Relaxed structures from a DFT study of F on O's site next to a vacancy of Be in BeO (P63mc)

They can include metastable forms and reference structures, such as a clean host or a free molecule. Learned potentials proposed many of the starting structures, and made any amorphous part.

A periodic cell (Be149FO149, net moment 1 μB), relaxed in HSEsol:
299
Lattice="13.3585 0 0 -6.6792 11.5688 0 0 0 13.0094" pbc="T T T"
Be -0.002 1.541 0
Be -1.334 3.855 -0.001
Be 1.334 3.856 -0.001
Be -2.67 6.169 -0.001
Be 0 6.17 0
Be 2.671 6.171 -0.001
Be 5.342 6.171 -0.001
Be 8.016 6.17 -0.001
Be -4.009 8.482 0
Be 4.008 8.485 0
Be 6.678 8.484 0.001
Be -5.346 10.797 0
Be 5.342 10.798 0.001
O 0.004 1.543 1.636
O 2.672 1.542 1.639
O 5.342 1.54 1.637
O 8.005 1.537 1.647
O 10.696 1.55 1.621
O -1.332 3.858 1.637
O 1.338 3.857 1.639
O 4.009 3.854 1.641
O 6.678 3.852 1.632
O 9.354 3.853 1.628
O -2.671 6.168 1.639
O 0.001 6.17 1.639
O 2.673 6.168 1.639
O 5.345 6.166 1.64
O 8.015 6.165 1.641
O -4.008 8.481 1.64
O -1.337 8.482 1.639
O 1.335 8.482 1.638
O 4.009 8.479 1.637
O 6.679 8.481 1.639
O -5.344 10.796 1.639
O -2.673 10.796 1.641
O -0.003 10.797 1.634
O 2.67 10.787 1.623
O 5.343 10.797 1.638
Be 6.678 0.765 2.065
Be 8.024 3.071 2.102
Be 1.331 0.77 2.168
Be 3.996 0.767 2.164
Be 9.372 0.762 2.209
Be 12.02 0.773 2.174
Be 0.001 3.083 2.168
Be 2.668 3.084 2.168
Be 5.342 3.086 2.159
Be 10.694 3.076 2.167
Be -1.333 5.396 2.169
Be 1.336 5.398 2.168
Be 4.007 5.4 2.167
Be 6.679 5.397 2.163
Be 9.354 5.395 2.164
Be -2.673 7.709 2.167
Be 0.002 7.711 2.169
Be 2.674 7.713 2.167
Be 5.342 7.713 2.169
Be 8.013 7.71 2.169
Be -4.013 10.023 2.169
Be -1.341 10.019 2.165
Be 1.347 10.026 2.162
Be 4.005 10.028 2.174
Be 6.675 10.026 2.17
F 6.541 0.703 3.746
O 9.455 0.725 3.754
O 1.339 0.769 3.807
O 3.997 0.77 3.809
O 12.049 0.772 3.806
O 0.007 3.086 3.806
O 2.672 3.083 3.808
O 5.346 3.069 3.808
O 10.698 3.09 3.804
O 8.022 3.261 3.757
O -1.332 5.399 3.808
O 1.338 5.399 3.807
O 4.009 5.395 3.808
O 6.68 5.386 3.808
O 9.353 5.393 3.808
O -2.674 7.708 3.807
O 0 7.713 3.808
O 2.671 7.711 3.806
O 5.346 7.704 3.807
O 8.015 7.705 3.808
O -4.009 10.022 3.807
O -1.339 10.02 3.808
O 1.326 10.035 3.799
O 4.015 10.007 3.806
O 6.682 10.021 3.806
Be -0.002 1.54 4.339
Be 2.654 1.541 4.341
Be 10.659 1.521 4.328
Be -1.327 3.851 4.339
Be 1.334 3.857 4.339
Be 3.993 3.861 4.342
Be -2.662 6.17 4.342
Be 0.003 6.17 4.339
Be 2.669 6.172 4.338
Be 5.336 6.174 4.344
Be 8.018 6.168 4.345
Be -4.011 8.48 4.339
Be -1.34 8.472 4.34
Be 1.343 8.485 4.336
Be 4.008 8.488 4.339
Be 6.677 8.483 4.338
Be -5.349 10.795 4.338
Be -2.682 10.789 4.343
Be 5.337 10.801 4.331
Be 2.673 10.851 4.329
Be 5.262 1.574 4.373
Be 6.628 3.864 4.389
Be 9.419 3.86 4.38
Be 0.005 10.714 4.367
O 0.003 1.544 5.978
O 2.67 1.542 5.977
O 5.335 1.542 5.966
O 10.69 1.548 5.976
O -1.332 3.858 5.977
O 1.337 3.858 5.976
O 4.006 3.855 5.976
O 6.667 3.863 5.988
O 9.359 3.863 5.985
O -2.671 6.172 5.976
O 0.001 6.172 5.976
O 2.672 6.171 5.975
O 5.342 6.171 5.977
O 8.014 6.169 5.978
O -4.009 8.483 5.976
O -1.337 8.486 5.975
O 1.335 8.489 5.972
O 4.006 8.484 5.976
O 6.678 8.483 5.976
O -5.345 10.797 5.975
O -2.675 10.797 5.976
O -0.005 10.804 5.962
O 2.668 10.802 5.973
O 5.342 10.798 5.973
O 7.998 1.568 6.092
Be 1.33 0.771 6.507
Be 4.002 0.767 6.513
Be 6.713 0.8 6.501
Be 9.315 0.802 6.468
Be 12.012 0.775 6.5
Be -0.001 3.084 6.506
Be 2.668 3.085 6.509
Be 5.343 3.085 6.52
Be 8.016 3.058 6.512
Be 10.688 3.075 6.51
Be -1.334 5.397 6.507
Be 1.336 5.4 6.506
Be 4.006 5.401 6.509
Be 6.678 5.403 6.517
Be 9.352 5.398 6.514
Be -2.672 7.713 6.508
Be 0.002 7.715 6.505
Be 2.672 7.717 6.505
Be 5.34 7.717 6.507
Be 8.013 7.713 6.508
Be -4.013 10.025 6.507
Be -1.337 10.03 6.51
Be 1.346 10.04 6.503
Be 3.999 10.038 6.498
Be 6.673 10.029 6.504
O 1.335 0.771 8.145
O 4.003 0.771 8.145
O 12.025 0.772 8.143
O 0.001 3.086 8.144
O 2.671 3.085 8.145
O 5.341 3.084 8.149
O 10.688 3.088 8.149
O -1.335 5.401 8.144
O 1.336 5.4 8.144
O 4.006 5.399 8.145
O 6.676 5.405 8.15
O 9.352 5.405 8.149
O -2.672 7.714 8.144
O -0.001 7.714 8.143
O 2.67 7.714 8.143
O 5.342 7.714 8.144
O 8.014 7.714 8.145
O -4.009 10.026 8.144
O -1.339 10.026 8.143
O 1.332 10.029 8.141
O 4.007 10.026 8.142
O 6.678 10.026 8.143
O 6.662 0.765 8.16
O 9.358 0.77 8.156
O 8.014 3.108 8.17
Be -0.003 1.542 8.672
Be 2.668 1.542 8.675
Be 5.342 1.539 8.679
Be 8.016 1.545 8.65
Be 10.683 1.539 8.669
Be -1.337 3.856 8.673
Be 1.334 3.857 8.674
Be 4.006 3.857 8.676
Be 6.681 3.86 8.681
Be 9.351 3.859 8.679
Be -2.671 6.172 8.675
Be 0 6.171 8.673
Be 2.67 6.173 8.673
Be 5.341 6.174 8.676
Be 8.015 6.172 8.677
Be -4.009 8.484 8.674
Be -1.336 8.484 8.673
Be 1.335 8.489 8.67
Be 4.006 8.488 8.671
Be 6.677 8.486 8.673
Be -5.347 10.797 8.673
Be -2.674 10.797 8.674
Be -0.002 10.801 8.675
Be 2.672 10.806 8.667
Be 5.34 10.8 8.669
O 0.001 1.543 10.311
O 2.67 1.543 10.313
O 5.339 1.543 10.319
O 8.013 1.543 10.312
O 10.689 1.544 10.313
O -1.334 3.858 10.312
O 1.336 3.857 10.312
O 4.005 3.857 10.314
O 6.675 3.859 10.32
O 9.353 3.86 10.319
O -2.671 6.172 10.313
O 0 6.171 10.312
O 2.671 6.171 10.312
O 5.341 6.171 10.314
O 8.014 6.171 10.315
O -4.008 8.484 10.313
O -1.337 8.484 10.312
O 1.335 8.483 10.31
O 4.007 8.483 10.311
O 6.678 8.484 10.312
O -5.344 10.797 10.312
O -2.673 10.797 10.313
O -0.002 10.795 10.316
O 2.671 10.795 10.312
O 5.343 10.797 10.31
Be 1.333 0.771 10.841
Be 4.004 0.77 10.84
Be 6.681 0.772 10.834
Be 9.35 0.772 10.833
Be 12.022 0.771 10.839
Be 0 3.085 10.84
Be 2.67 3.085 10.841
Be 5.34 3.086 10.84
Be 8.016 3.083 10.834
Be 10.689 3.084 10.838
Be -1.335 5.399 10.841
Be 1.335 5.399 10.841
Be 4.006 5.4 10.841
Be 6.678 5.401 10.842
Be 9.352 5.4 10.841
Be -2.672 7.713 10.841
Be 0.001 7.713 10.84
Be 2.671 7.714 10.84
Be 5.341 7.714 10.841
Be 8.013 7.713 10.842
Be -4.01 10.026 10.841
Be -1.337 10.025 10.839
Be 1.337 10.026 10.837
Be 4.007 10.027 10.838
Be 6.676 10.027 10.841
O 1.336 0.77 12.48
O 4.005 0.769 12.481
O 6.678 0.77 12.484
O 9.351 0.771 12.476
O 12.025 0.769 12.476
O 0.001 3.085 12.479
O 2.671 3.084 12.481
O 5.34 3.085 12.481
O 8.015 3.083 12.481
O 10.69 3.087 12.475
O -1.335 5.4 12.48
O 1.336 5.399 12.48
O 4.007 5.398 12.482
O 6.679 5.399 12.482
O 9.351 5.401 12.48
O -2.672 7.712 12.481
O -0.001 7.712 12.48
O 2.671 7.712 12.479
O 5.343 7.711 12.48
O 8.015 7.712 12.482
O -4.009 10.025 12.481
O -1.339 10.024 12.48
O 1.334 10.023 12.476
O 4.009 10.025 12.476
O 6.679 10.025 12.48
Be 2.667 1.542 13.008
Be 5.337 1.543 12.994
Be 8.024 1.538 12.998
Be 10.69 1.542 13.007
Be 4.004 3.857 13.008
Be 6.678 3.857 12.997
Be 9.358 3.857 12.996
Be -1.336 8.48 13.008
Be 1.337 8.483 13.008
Be -2.675 10.795 13.008
Be 0.001 10.788 12.994
Be 2.674 10.796 13.007

A periodic cell (Be149FO149, charge -1), relaxed in HSEsol:
299
Lattice="13.3585 0 0 -6.6792 11.5688 0 0 0 13.0094" pbc="T T T"
Be -0.004 1.543 0.003
Be 2.669 1.544 0.001
Be 8.026 1.55 0.009
Be 10.686 1.545 0.003
Be -1.34 3.855 0.003
Be 1.333 3.856 0.001
Be 4.007 3.858 0.001
Be 6.682 3.857 0.002
Be 9.351 3.856 0.003
Be -2.674 6.168 0.003
Be -0.002 6.169 0.001
Be 2.671 6.171 0.001
Be 5.345 6.17 0.002
Be 8.015 6.168 0.005
Be -4.01 8.483 0.002
Be -1.337 8.482 0.001
Be 1.336 8.484 0.001
Be 4.008 8.486 0.002
Be 6.678 8.484 0.003
Be -5.346 10.798 0.002
Be -2.674 10.797 0.002
Be 2.673 10.801 0.002
Be 5.341 10.8 0.005
O 0.004 1.544 1.636
O 2.673 1.543 1.639
O 5.344 1.541 1.637
O 8.01 1.54 1.645
O 10.697 1.55 1.62
O -1.331 3.86 1.636
O 1.337 3.857 1.638
O 4.004 3.856 1.638
O 6.664 3.863 1.621
O 9.362 3.862 1.62
O -2.669 6.174 1.636
O 0 6.171 1.638
O 2.67 6.17 1.638
O 5.339 6.173 1.636
O 8.014 6.171 1.639
O -4.008 8.485 1.639
O -1.336 8.486 1.639
O 1.333 8.482 1.638
O 4.007 8.48 1.636
O 6.678 8.484 1.639
O -5.343 10.798 1.639
O -2.672 10.798 1.642
O -0.002 10.8 1.637
O 2.669 10.782 1.621
O 5.343 10.798 1.639
Be 6.694 0.78 2.074
Be 1.331 0.773 2.171
Be 4.004 0.773 2.168
Be 9.361 0.771 2.224
Be 12.013 0.777 2.18
Be -0.004 3.085 2.171
Be 2.671 3.088 2.17
Be 5.352 3.095 2.165
Be 8.019 3.095 2.224
Be 10.678 3.081 2.173
Be -1.339 5.396 2.171
Be 1.335 5.399 2.169
Be 4.009 5.401 2.169
Be 6.679 5.393 2.178
Be 9.35 5.389 2.18
Be -2.673 7.709 2.171
Be 0.001 7.712 2.17
Be 2.673 7.714 2.169
Be 5.341 7.712 2.172
Be 8.013 7.708 2.172
Be -4.011 10.025 2.171
Be -1.337 10.024 2.168
Be 1.348 10.03 2.165
Be 4.002 10.03 2.178
Be 6.674 10.028 2.172
F 6.541 0.692 3.75
O 9.475 0.688 3.755
O 1.342 0.772 3.808
O 4.002 0.774 3.81
O 12.055 0.772 3.807
O 0.003 3.088 3.807
O 2.671 3.086 3.809
O 5.339 3.077 3.802
O 10.69 3.088 3.799
O 8.005 3.236 3.755
O -1.332 5.402 3.807
O 1.335 5.399 3.807
O 4.003 5.4 3.807
O 6.658 5.429 3.808
O 9.367 5.428 3.807
O -2.669 7.719 3.808
O 0 7.713 3.809
O 2.669 7.709 3.807
O 5.342 7.712 3.808
O 8.015 7.719 3.807
O -4.006 10.028 3.808
O -1.337 10.021 3.81
O 1.326 10.028 3.802
O 4.022 9.994 3.808
O 6.684 10.025 3.807
Be -0.004 1.543 4.338
Be 2.661 1.545 4.34
Be 10.638 1.525 4.324
Be -1.352 3.848 4.334
Be 6.723 3.846 4.33
Be 9.311 3.824 4.324
Be 1.331 3.857 4.338
Be 4.01 3.862 4.337
Be -2.675 6.168 4.338
Be -0.003 6.167 4.338
Be 2.67 6.17 4.337
Be 5.344 6.174 4.339
Be 8.016 6.161 4.33
Be -4.01 8.481 4.337
Be -1.34 8.474 4.34
Be 1.342 8.484 4.337
Be 4.011 8.484 4.339
Be 6.677 8.484 4.336
Be -5.348 10.798 4.337
Be -2.677 10.795 4.342
Be 2.684 10.842 4.33
Be 5.335 10.804 4.33
Be 5.282 1.59 4.368
Be 0.01 10.722 4.368
O 0.003 1.544 5.979
O 2.671 1.543 5.977
O 5.338 1.54 5.966
O 10.689 1.544 5.978
O -1.335 3.858 5.976
O 1.336 3.857 5.977
O 4.006 3.856 5.976
O 6.67 3.863 5.98
O 9.352 3.859 5.978
O -2.669 6.174 5.979
O 0 6.171 5.977
O 2.669 6.17 5.977
O 5.338 6.173 5.98
O 8.013 6.172 5.975
O -4.008 8.485 5.976
O -1.337 8.484 5.977
O 1.334 8.484 5.975
O 4.006 8.479 5.98
O 6.678 8.484 5.977
O -5.344 10.798 5.976
O -2.674 10.797 5.977
O -0.006 10.795 5.966
O 2.672 10.788 5.98
O 5.343 10.797 5.975
O 8.002 1.536 6.135
Be 1.331 0.773 6.506
Be 4.008 0.771 6.51
Be 6.718 0.794 6.51
Be 9.312 0.794 6.474
Be 12.008 0.776 6.497
Be 8.015 3.042 6.474
Be -0.006 3.085 6.502
Be 2.672 3.087 6.505
Be 5.358 3.09 6.504
Be 10.671 3.077 6.493
Be -1.34 5.395 6.502
Be 1.334 5.399 6.505
Be 4.009 5.399 6.504
Be 6.68 5.39 6.5
Be 9.347 5.385 6.497
Be -2.674 7.709 6.506
Be 0.001 7.713 6.505
Be 2.672 7.715 6.504
Be 5.341 7.712 6.506
Be 8.012 7.707 6.502
Be -4.012 10.025 6.506
Be -1.336 10.028 6.51
Be 1.346 10.038 6.504
Be 4 10.033 6.5
Be 6.673 10.028 6.502
O 1.336 0.771 8.145
O 4.001 0.771 8.146
O 12.027 0.77 8.144
O 0 3.086 8.144
O 2.67 3.085 8.145
O 5.34 3.083 8.146
O 10.687 3.086 8.146
O -1.336 5.4 8.144
O 1.335 5.399 8.144
O 4.005 5.398 8.145
O 6.676 5.404 8.146
O 9.352 5.404 8.144
O -2.673 7.714 8.145
O -0.002 7.712 8.144
O 2.669 7.712 8.145
O 5.343 7.713 8.146
O 8.014 7.714 8.144
O -4.009 10.026 8.145
O -1.34 10.022 8.146
O 1.331 10.026 8.146
O 4.01 10.022 8.146
O 6.68 10.026 8.144
O 6.653 0.757 8.173
O 9.368 0.76 8.17
O 8.013 3.106 8.17
Be 8.017 1.545 8.635
Be -0.004 1.542 8.67
Be 2.669 1.543 8.673
Be 5.343 1.54 8.68
Be 10.682 1.539 8.669
Be -1.342 3.853 8.669
Be 1.333 3.856 8.672
Be 4.009 3.855 8.672
Be 6.686 3.857 8.672
Be 9.345 3.855 8.669
Be -2.675 6.168 8.67
Be -0.003 6.169 8.672
Be 2.671 6.17 8.673
Be 5.344 6.17 8.672
Be 8.015 6.168 8.669
Be -4.01 8.483 8.673
Be -1.338 8.483 8.673
Be 1.335 8.487 8.671
Be 4.007 8.486 8.672
Be 6.678 8.484 8.672
Be -5.346 10.798 8.673
Be -2.673 10.798 8.674
Be -0.003 10.8 8.68
Be 2.674 10.804 8.672
Be 5.34 10.8 8.669
O 0.001 1.543 10.311
O 2.67 1.543 10.313
O 5.337 1.544 10.321
O 8.013 1.542 10.309
O 10.691 1.544 10.315
O -1.334 3.858 10.31
O 1.335 3.857 10.312
O 4.004 3.857 10.312
O 6.673 3.86 10.317
O 9.353 3.86 10.315
O -2.671 6.172 10.311
O 0 6.17 10.312
O 2.67 6.17 10.312
O 5.341 6.171 10.312
O 8.014 6.172 10.311
O -4.009 8.484 10.313
O -1.337 8.483 10.313
O 1.334 8.481 10.312
O 4.006 8.482 10.312
O 6.679 8.484 10.312
O -5.344 10.798 10.313
O -2.674 10.797 10.314
O -0.003 10.793 10.321
O 2.671 10.792 10.317
O 5.344 10.797 10.311
Be 1.333 0.772 10.842
Be 4.006 0.772 10.843
Be 6.684 0.775 10.836
Be 9.348 0.774 10.835
Be 12.02 0.772 10.841
Be -0.003 3.085 10.841
Be 2.67 3.086 10.841
Be 5.343 3.088 10.841
Be 8.015 3.082 10.835
Be 10.686 3.085 10.84
Be -1.338 5.398 10.841
Be 1.335 5.399 10.841
Be 4.007 5.399 10.841
Be 6.679 5.399 10.841
Be 9.35 5.397 10.841
Be -2.673 7.711 10.842
Be 0 7.712 10.841
Be 2.671 7.713 10.841
Be 5.342 7.713 10.841
Be 8.013 7.711 10.842
Be -4.01 10.026 10.842
Be -1.337 10.026 10.843
Be 1.337 10.026 10.841
Be 4.006 10.027 10.841
Be 6.676 10.027 10.842
O 1.336 0.771 12.48
O 4.005 0.77 12.482
O 6.678 0.772 12.483
O 9.351 0.772 12.475
O 12.026 0.77 12.477
O 0.001 3.086 12.478
O 2.67 3.085 12.48
O 5.338 3.086 12.477
O 8.015 3.086 12.475
O 10.69 3.088 12.473
O -1.336 5.4 12.478
O 1.335 5.399 12.48
O 4.006 5.399 12.479
O 6.678 5.403 12.476
O 9.35 5.404 12.476
O -2.673 7.714 12.48
O -0.002 7.712 12.48
O 2.67 7.712 12.479
O 5.343 7.713 12.479
O 8.014 7.714 12.481
O -4.008 10.027 12.482
O -1.339 10.026 12.482
O 1.333 10.023 12.478
O 4.01 10.025 12.477
O 6.68 10.026 12.481
Be 5.341 1.547 13
Be 0.002 10.795 13
